Calculated properties

Calculations on LaGa$_2$(10$\bar{1}$1) (P6/mmm) on top of ScPO$_4$(100) (I4$_1$/amd) with r²SCAN+rVV10 with HSE06 band edges (remark: this method failed a lab check: a barrier's change between two metals on one substrate) yield a Schottky barrier height for electrons of 1.94 eV and a Schottky barrier height for holes of 4.77 eV.
With r²SCAN+rVV10 with HSE06 band edges, we obtain for Cr(110)/Sr-terminated SrHfO$_3$(010) (orthorhombic perovskite type) a Schottky barrier height for electrons of 1.91 eV.
Calculations on Pt(100) (Fm$\bar{3}$m) on top of MgO(100) (Fm$\bar{3}$m) with r²SCAN+rVV10 with HSE06 band edges (remark: this method failed a lab check: a barrier's change between two metals on one substrate) yield a Schottky barrier height for electrons of 4.30 eV and a Schottky barrier height for holes of 2.39 eV.
Calculations on LaRh$_2$(100) (Fd$\bar{3}$m) on top of BaSrTi$_2$O$_6$(110) (I4mm) [perovskite (100)] with r²SCAN+rVV10 with HSE06 band edges (remark: this method failed a lab check: a barrier's change between two metals on one substrate) yield a Schottky barrier height for electrons of 0.17 eV and a Schottky barrier height for holes of 3.13 eV.
Calculations on a MoN contact on diamond(001) with r²SCAN with HSE06 band edges (remark: this method failed its lab check) yield a Schottky barrier height for electrons of 3.84 eV and a Schottky barrier height for holes of 1.45 eV.
With r²SCAN with HSE06 band edges, we obtain for a Ni$_2$Si contact on Si(001), with S segregation (remark: this method failed its lab check) a Schottky barrier height for electrons of 0.41 eV and a Schottky barrier height for holes of 0.71 eV.
With r²SCAN with HSE06 band edges, we obtain for MgRh on 4H-SiC(0001) (remark: this method failed its lab check) a Schottky barrier height for electrons of 1.32 eV and a Schottky barrier height for holes of 1.81 eV.
With r²SCAN with HSE06 band edges, we obtain for Cd on BeTe(001) (remark: this method failed a lab check: a barrier's change between two contacts on one III–V crystal; this method failed a lab check: a barrier's change between two nitrides or other such compounds on Si or Ge) a Schottky barrier height for electrons of 1.95 eV and a Schottky barrier height for holes of 0.46 eV.